When the (110) cubic Sc₃In surface (terminated by 2 Sc, with ScIn beneath) is calculated with r²SCAN, the E_vac − E_F is 3.18 eV.
When the (31-1) monoclinic Ni₅Pt₂ surface (C2/m, No. 12) (Ni₅Pt₂-terminated, with Ni₅Pt₂ beneath) is calculated with r²SCAN, the E_vac − E_F is 4.96 eV.
We ran r²SCAN on the (20-1) monoclinic Zr₅NbC₅ surface (C2/m, No. 12) (Zr₃C₂-terminated, with Zr beneath) and found that its E_vac − E_F is 3.43 eV.
When the (11-21) hexagonal CaPdPb surface (P-62m, No. 189) (terminated by half a layer of Pd, with Pb beneath) is calculated with r²SCAN, the E_vac − E_F is 3.77 eV.
We ran r²SCAN on the (100) perovskite-type LaRh₃B surface (Rh₂B-terminated, with LaRh beneath) and found that its E_vac − E_F is 5.28 eV.
When the (110) surface of Zr6Rh7Al16 (Fm-3m) (ending in half a plane of Al over 2 Zr) is calculated with r²SCAN, the E_vac − E_F is 4.15 eV.
We ran r²SCAN on the (100) tetragonal Fe₅Ga₂Si surface (I4/mmm, No. 139) (Fe₅Ga₂Si-terminated, with Fe₅Ga₂Si beneath) and found that its E_vac − E_F is 4.56 eV.
When the (100) L12 HfRh₃ surface (HfRh-terminated, with 2 Rh beneath) is calculated with r²SCAN, the E_vac − E_F is 4.61 eV.
We ran r²SCAN on the (111) cubic MgAg₂In surface (Fm-3m, No. 225) (In-terminated, with Ag beneath) and found that its E_vac − E_F is 4.31 eV.
We ran r2SCAN+rVV10 on the (001) tetragonal Ag₂CuAsSe₄ surface (I-4, No. 82) (terminated by half a layer of Se, with AgAs beneath) and found that its E_vac − E_F is 5.82 eV.
We ran r²SCAN on the (100) tetragonal Ti₅NbBi₂ surface (P-4m2, No. 115) (terminated by half a layer of Ti, with TiNbBi beneath) and found that its E_vac − E_F is 3.48 eV.
We ran r2SCAN+rVV10 on the (0001) hexagonal Y₆GaBi₂ surface (P-62m, No. 189) (Y₃Bi₂-terminated, with Y₃Ga beneath) and found that its E_vac − E_F is 3.27 eV.